Formula, Space group, Theory, Remark, top zone-centre optical mode [cm⁻¹]
KYBiTaO6, "P4mm, #99", PET-OMat-S (machine-learned potential), without LO-TO splitting, 756